DFT-HSE06 predicts that Pd$_{2}$Fe$_{3}$Co$_{2}$ (Cm, No. 8) (fixed Mn$_{2}$Fe$_{3}$Co$_{2}$ cell) has a computed band gap of 0.00 eV.
DFT-HSE06 gives YIrIn (C2/m, No. 12) a computed band gap of 0.00 eV.
DFT-PBEsol gives In$_{3}$AlP$_{2}$As$_{2}$ (P1, No. 1) (fixed In$_{3}$AlP$_{2}$Sb$_{2}$ cell) a computed band gap of 0.00 eV.
B3PW91 predicts that UO$_{2}$Br (Cmcm, No. 63) (+0.8% [100] uniaxial strain) (remark: doubtful) has a computed band gap of 2.55 eV.
PBEsol+DMFT predicts that BaCo$_{2}$Si (P6$_{3}$/mmc, No. 194) (ε$_{biax}$ = -1.2% in the (0001) plane) has a computed band gap of 0.00 eV.
DFT-PBEsol predicts that PbSnZnSe$_{3}$ (I4mm, No. 107) has a computed band gap of 0.00 eV.
GAM gives C$_{7}$H$_{6}$ClNO$_{4}$S (P$\bar{1}$, No. 2) ([001] axis strained by -1.5%, remaining dimensions unchanged) a computed band gap of 2.58 eV.
rev-vdW-DF2 predicts that Ti2Zr2CN3 (R-3m) (on the lattice of Hf2Zr2CN3) has a computed band gap of 0.00 eV.
LDA+U gives Ba$_{4}$CuAuBi$_{2}$ (P4/mmm, No. 123) (remark: doubtful: the gap is so narrow that the bands may be crossed or inverted) a computed band gap of 0.09 eV.
DFT-HSE06 predicts that W$_{6}$Ru$_{7}$ (R$\bar{3}$m, No. 166) has a computed band gap of 0.00 eV.
DFT (LDA) predicts that C6H5BrN2 (P-1) has a computed band gap of 1.72 eV.
DFT-HSE06 predicts that LiMgPt$_{3}$Si (R3m, No. 160) has a computed band gap of 0.00 eV.
r2SCAN+D3(BJ) gives Ga$_{2}$BPAs$_{2}$ (Imm2, No. 44) (ε$_{biax}$ = +3% in the (001) plane) a computed band gap of 0.51 eV.
DFT-PBEsol predicts that chalcopyrite zinc tin nitride (remark: doubtful: the gap is so narrow that the bands may be crossed or inverted) has a computed band gap of 0.04 eV.
DFT-HSE06 gives MgNi$_{2}$Al (P6$_{3}$/mmc, No. 194) a computed band gap of 0.00 eV.
HSE03+SOC predicts that Ta$_{2}$NiPt (Pmm2, No. 25) (P = 2 GPa) has a computed band gap of 0.00 eV.
DFT-PBEsol predicts that Ag2HgSnSe4 (Pmn21) (+3% uniaxial strain along [010], other dimensions held) has a computed band gap of 0.00 eV.
GW (G₀W₀@HSE06) predicts that Si$_{2}$SO$_{3}$ (Cc, No. 9) (P1-ordered, unlike-pair fraction 54%) has a computed band gap of 7.68 eV.
DFT-PBEsol gives Rb$_{4}$BeAsP (P1, No. 1) a computed band gap of 0.84 eV.
DFT-PBEsol gives LaPtAlGe (Cmcm, No. 63) (+1% [010] uniaxial strain) a computed band gap of 0.00 eV.
DFT (LDA) gives Zr3GeP (Cmcm) a computed band gap of 0.00 eV.
HISS predicts that C16H8Br8GaS4Se8 (C2/c) (-0.5% uniaxial strain along [001]) has a computed band gap of 0.00 eV.
HSE06+D3 gives C10H4O2S4 (P-1) a computed band gap of 1.96 eV.
DFT-HSE06 predicts that Ba$_{3}$SSe$_{2}$ (P$\bar{3}$m1, No. 164) (ε$_{biax}$ = -1% in the (11$\bar{2}$0) plane) has a computed band gap of 2.86 eV.
HSE06+D3(BJ) gives C$_{6}$H$_{6}$N$_{4}$O$_{2}$ (P$\bar{1}$, No. 2) (ε$_{biax}$ = -1% in the (100) plane) a computed band gap of 3.90 eV.
HSE06+D3(BJ) gives carbon ditelluride (Ibam, No. 72) (remark: doubtful: the gap is so narrow that the bands may be crossed or inverted) a computed band gap of 0.02 eV.
r2SCAN+D3(BJ) gives technetium hexafluoride (P$\bar{3}$1m, No. 162) a computed band gap of 0.00 eV.
DFT-r2SCAN predicts that BaMgZn$_{2}$ (R3m, No. 160) has a computed band gap of 0.00 eV.
DFT-HSE06 predicts that Ag2HgSiSe2Te2 (Pm) has a computed band gap of 0.59 eV.
Measurements on unstrained TaN (ε, hexagonal, P-62m) find a band gap of 0 eV (a metal, no gap). HSE12s gives TaN (P-62m) (+3% uniaxial strain along [1-100]) a computed band gap of 0.00 eV.
evGW0@PBEsol gives Rb$_{2}$AsGeH (P2$_{1}$/m, No. 11) a computed band gap of 1.14 eV.
HISS predicts that MnFe$_{4}$Al$_{3}$ (P4/mmm, No. 123) (remark: doubtful: it relaxed to a cell whose proportions differ from the given one's by over 8%) has a computed band gap of 0.00 eV.